DFT results

formula	system	theory	remark	E$_{vac}$ − E$_{VBM}$ [eV]
SnSe2	sheet	GGA-PBE	-	6.05
InGaSe2	sheet, on the lattice of InGaS2	HSE06@PBE	doubtful	6.17
GeP	sheet, -2.4% biaxial strain in its plane	HSE06@PBE	-	5.79
BiSb$_3$Se$_2$Te$_4$	nanosheet, in-plane uniaxial ε = +1.6%, ⊥ shortest lattice translation	r²SCAN+rVV10	-	5.14
Sc$_2$SeTe$_2$	nanosheet	r²SCAN	-	5.64
molybdenum disulfide	nanosheet, uniaxial strain of +1% parallel to the shortest primitive vector	DFT-LDA	-	6.13
tin(II) iodide	nanosheet	GGA-PBE	-	5.89
Ge$_2$SSe	nanosheet	GGA-PBEsol	-	4.43
Sb2S3	sheet, -1.6% uniaxial strain along a shortest lattice vector	SCAN	-	6.01
gallium telluride	nanosheet, +0.5% in-plane biaxial strain	DFT-LDA	-	5.16
Mg$_2$SiSe$_6$S	nanosheet, +1.5% in-plane biaxial strain	PW91	doubtful: the cells may differ in a second way, such as a distortion that only some of them made, so their differences needn't come from the stated change	6.09
BiSbTe$_3$	nanosheet	GGA-PBE	-	5.23
In$_4$Te$_2$SeS	nanosheet	r²SCAN	doubtful	5.45
Zn$_2$PBr	nanosheet	HSE	doubtful	4.75
germanium monosulfide	nanosheet	GGA-PBE	doubtful: it relaxed to a cell whose proportions differ from the given one's by over 8%	5.04
Bi2InSbTe6	sheet, +0.5% biaxial strain in its plane	HSE03	doubtful	5.52
gallium selenide	nanosheet, -2% in-plane biaxial strain	r²SCAN	-	6.15
PbSnO$_2$	nanosheet, uniaxial strain of +0.75% parallel to the shortest primitive vector	GGA-PBEsol	doubtful	5.75
MoSSe	nanosheet	GGA-PBE	doubtful	5.39
SnZnTe$_2$	nanosheet	GGA-PBE	doubtful	4.22
tin monoxide	nanosheet, -1% in-plane biaxial strain	GGA-PBEsol	-	5.59
CdSeMoO$_6$	nanosheet	DFT-LDA	-	8.72
BiSbSe$_3$	nanosheet, +1% in-plane biaxial strain	HSE	doubtful	6.03
SrPbPBr	nanosheet	PBEsol+D3	doubtful	6.09
Sn$_2$Cd$_2$P$_2$IBr	nanosheet	DFT-LDA	doubtful	5.54
Bi$_3$SbSe$_6$	nanosheet	HSE	doubtful	6.06
HfSe2	sheet	GGA-PBE	-	5.57
calcium hydride iodide	nanosheet, fixed CaHBr cell	GGA-PBEsol	-	6.06
HfSSe	sheet	MS2	-	6.06
HfS2	sheet, +2% uniaxial strain along a shortest lattice vector	RPBE	-	6.42
tungsten diselenide	nanosheet, +1% in-plane biaxial strain	GGA-PBE	-	5.13
SnGeSb$_4$Te$_8$	nanosheet, in-plane uniaxial ε = -0.8%, ⊥ shortest lattice translation	PBE+D3(BJ)	doubtful	4.82